First-principles data

| Formula | Symmetry | Functional | Wavelength (dip in reflectance) [nm] | Reflectance (dip in reflectance) [%] |
|---|---|---|---|---|
| rhombohedral SrPtSi2 | R-3m | r²SCAN | 400 | 28 |
| Sc4SiCSb | Cmcm | r²SCAN | 470 | 39 |
| Ba2Ag4Zn3In | P-4m2 | r²SCAN | 650 | 69 |
| trigonal La2Au4GeBi | P-3m1 | r²SCAN | 540 | 46 |
| La2Ir4InSi3 | P-4m2 | r²SCAN | 440 | 42 |
| cubic Sc6Ga2CO | Fm-3m | r²SCAN | 560 | 46 |
| orthorhombic Ba2ZnSi | Amm2 | r²SCAN | 650 | 39 |
| tetragonal BaPd2H4 | I41/a | r²SCAN | 500 | 25 |
| rhombohedral BaYS2 | R-3m | r2SCAN+rVV10 | 530 | 2 |
| orthorhombic Dy2NiSn6 | Cmmm | r²SCAN | 470 | 53 |
| monoclinic Ti6C3ON2 | C2/m | r²SCAN | 540 | 28 |
| tetragonal MgNi2Al9 | I41/amd | r²SCAN | 390 | 64 |
| Ba2MgIn3 | Fmmm | r²SCAN | 510 | 45 |
| hexagonal Ti6FeTe2 | P-62m | r²SCAN | 530 | 50 |
| SmPdTl | P-62m | r²SCAN | 460 | 46 |
| Pa4OsRh3 | Pmm2 | r²SCAN | 460 | 51 |